| Crystal | Space group | Method | Result |
|---|---|---|---|
| RbCu2I3 | Cmcm | r2SCAN+rVV10 | density 4.93 g/cm³; energy above competing phases 65 meV/atom; cohesive energy 2.88 eV/atom |
| potassium chromium osmium oxide (K$_{2}$CrOsO$_{6}$) | #225 | r2SCAN | largest atomic moment 2.10 μB; magnetisation 0.20 T; size of the spin polarisation at Fermi level 100 %; lead of parallel spins over the best other order 81 meV per magnetic atom |
| hafnium niobium oxide (Hf$_{4}$Nb$_{2}$O$_{13}$) | #46 | HSE06 | calculated least direct gap 3.56 eV; density 9.17 g/cm³; energy above competing phases 30 meV/atom |
| K2ICl | P4/mmm | r2SCAN | calculated band gap 3.85 eV |